{"formula": "FeCo(110) [Pm-3m] deposited on As2Te3(001) [C2/m]", "xc": "r2SCAN+rVV10", "shortest distance across [Å]": 2.36, "interface dipole [eV]": 0.73}